First-principles data

InGaZnO4 (amorphous, low density, 5.53 g/cm³), O atom (bonded to 1 Ga and 2 Zn at 1.83 to 1.94 Å), defect-free, quenched sample 6 by LAK on r2SCAN geometries (remark: such values missed their lab check; a learned potential made the glass) => ¹⁷O quadrupole coupling constant (C_Q) 4.29 MHz
amorphous InGaZnO_x (In/Ga/Zn molar ratio 4/2/3), O atom (bonded to 1 In, 1 Ga and 1 Zn at 1.82 to 2.11 Å), defect-free, quenched sample 5 by HSE06 on r2SCAN geometries (remark: such values missed their lab check; a learned potential made the glass) => ¹⁷O quadrupole coupling constant (C_Q) 6.30 MHz
amorphous InGaZnO_x (In/Ga/Zn molar ratio 2/1/1), O atom (bonded to 2 In and 2 Ga; 3.89 Å from the defect) at interstitial H (charge +1; as a hydroxyl; nearest metals In at 2.6 Å, Ga at 2.6 Å, In at 2.7 Å, Ga at 2.8 Å and In at 2.8 Å) by r2SCAN (remark: such values missed their lab check; a learned potential made the glass) => ¹⁷O quadrupole coupling constant (C_Q) 2.04 MHz, asymmetry η_Q of the quadrupole coupling tensor 0.56
amorphous In-Ga oxide (In:Ga = 1:1), O atom (bonded to 3 Ga; 3.86 Å from the defect) at interstitial H (charge +1; as a hydroxyl; nearest metals Ga at 2.5 Å, Ga at 2.7 Å, In at 2.7 Å, In at 2.7 Å and Ga at 2.8 Å) by LAK on r2SCAN geometries (remark: such values missed their lab check; a learned potential made the glass) => ¹⁷O quadrupole coupling constant (C_Q) 6.27 MHz
amorphous In-Ga-Zn oxide (In:Ga:Zn = 2:2:1), O atom (bonded to 1 In, 2 Ga and 1 Zn; 2.80 Å from the defect) at interstitial H (charge +1; as a hydroxyl; nearest metals Ga at 2.3 Å, Ga at 2.5 Å, Ga at 2.6 Å, In at 2.7 Å and In at 3.5 Å) by r2SCAN (remark: such values missed their lab check; a learned potential made the glass; includes a lasting rearrangement of the glass) => ¹⁷O quadrupole coupling constant (C_Q) -3.26 MHz, asymmetry η_Q of the quadrupole coupling tensor 0.63
In-Zn-O in the amorphous phase (In:Zn at. ratio 1:3), O atom (bonded to 4 Zn at 1.96 to 2.18 Å), defect-free, quenched sample 4 by r2SCAN (remark: such values missed their lab check; a learned potential made the glass) => ¹⁷O quadrupole coupling constant (C_Q) 2.95 MHz, asymmetry η_Q of the quadrupole coupling tensor 0.82
amorphous Ga-Zn oxide (Ga:Zn = 1:2), O atom (bonded to 2 Ga and 2 Zn at 1.89 to 2.12 Å), defect-free, quenched sample 1 by LAK on r2SCAN geometries (remark: such values missed their lab check; a learned potential made the glass) => ¹⁷O quadrupole coupling constant (C_Q) 1.01 MHz
Ga-Zn-O in the amorphous phase (Ga:Zn at. ratio 1:1), O atom (bonded to 2 Ga and 1 Zn; 3.08 Å from the defect) at an O vacancy (charge +2; the missing O was bonded to 2 Ga and 1 Zn; nearest metals Zn at 2.7 Å, Ga at 2.7 Å, Ga at 3.1 Å, Zn at 3.7 Å and Ga at 3.8 Å) by LAK on r2SCAN geometries (remark: such values missed their lab check; a learned potential made the glass) => ¹⁷O quadrupole coupling constant (C_Q) 4.23 MHz
amorphous InGaZnO_x (In/Ga/Zn molar ratio 5/1/3), O atom (bonded to 3 In and 1 Zn; 3.92 Å from the defect) at interstitial H (charge +1; as a hydroxyl; nearest metals Zn at 2.4 Å, In at 2.5 Å, In at 2.8 Å, In at 3.0 Å and In at 3.1 Å) by LAK on r2SCAN geometries (remark: such values missed their lab check; a learned potential made the glass) => ¹⁷O quadrupole coupling constant (C_Q) -2.46 MHz
In-Ga-O in the amorphous phase (In:Ga at. ratio 3:1), O atom (bonded to 3 In at 2.12 to 2.17 Å), defect-free, quenched sample 3 by LAK on r2SCAN geometries (remark: such values missed their lab check; a learned potential made the glass) => ¹⁷O quadrupole coupling constant (C_Q) 3.31 MHz
amorphous InGaZnO_x (In/Ga/Zn molar ratio 1/1/4), O atom (bonded to 1 Ga and 3 Zn; 2.92 Å from the defect) at an O vacancy holding one H (charge -1; as H on metal; the missing O was bonded to 1 Ga and 2 Zn; nearest metals Zn at 1.6 Å, Zn at 1.7 Å, Zn at 2.1 Å, Zn at 2.2 Å and Zn at 3.3 Å) by HSE06 on r2SCAN geometries (remark: such values missed their lab check; a learned potential made the glass; it may ionize in a larger cell; metals trap two of the electrons, and in HSE06 such forms are almost never as stable as charge +1; includes a lasting rearrangement of the glass) => ¹⁷O quadrupole coupling constant (C_Q) -2.68 MHz
In-Ga-O in the amorphous phase (In:Ga at. ratio 1:5), O atom (bonded to 2 In and 2 Ga; 2.66 Å from the defect) at interstitial H (charge -1; as H on metal; nearest metals Ga at 1.7 Å, In at 2.3 Å, Ga at 2.5 Å, In at 2.8 Å and In at 3.1 Å) by r2SCAN (remark: such values missed their lab check; a learned potential made the glass; usually not the lowest form at this charge) => ¹⁷O quadrupole coupling constant (C_Q) -2.36 MHz, asymmetry η_Q of the quadrupole coupling tensor 0.48
amorphous InGaZnO_x (In/Ga/Zn molar ratio 3/1/2), O atom (bonded to 2 In and 1 Ga; 3.99 Å from the defect) at interstitial H (charge +1; as a hydroxyl; nearest metals Zn at 2.3 Å, Ga at 2.4 Å, Zn at 2.7 Å, In at 2.8 Å and Ga at 2.9 Å) by LAK on r2SCAN geometries (remark: such values missed their lab check; a learned potential made the glass) => ¹⁷O quadrupole coupling constant (C_Q) 5.12 MHz
amorphous InGaZnO_x (In/Ga/Zn molar ratio 1/3/2), O atom (bonded to 1 Ga and 3 Zn at 1.87 to 1.98 Å), defect-free, quenched sample 1 by r2SCAN (remark: such values missed their lab check; a learned potential made the glass) => ¹⁷O quadrupole coupling constant (C_Q) 2.12 MHz, asymmetry η_Q of the quadrupole coupling tensor 0.09
amorphous InGaZnO_x (In/Ga/Zn molar ratio 5/1/6), O atom (bonded to 1 In and 3 Zn; 3.05 Å from the defect) at interstitial H (charge +1; as a hydroxyl; nearest metals Zn at 2.4 Å, Zn at 2.6 Å, In at 2.7 Å, In at 2.9 Å and Zn at 3.0 Å) by HSE06 on r2SCAN geometries (remark: such values missed their lab check; a learned potential made the glass; the sign means little, as η is near 1) => ¹⁷O quadrupole coupling constant (C_Q) -1.54 MHz
amorphous InGaZnO_x (In/Ga/Zn molar ratio 1/2/1), O atom (bonded to 3 Ga and 1 Zn; to 2 Ga and 1 Zn without the defect; 3.27 Å from the defect) at an O vacancy holding one H (charge -1; as H on metal; the missing O was bonded to 3 Ga; nearest metals In at 1.6 Å, Zn at 1.7 Å, In at 2.6 Å, Ga at 2.7 Å and Zn at 3.9 Å) by LAK on r2SCAN geometries (remark: such values missed their lab check; a learned potential made the glass; metals trap two of the electrons, and in HSE06 such forms are almost never as stable as charge +1) => ¹⁷O quadrupole coupling constant (C_Q) 2.53 MHz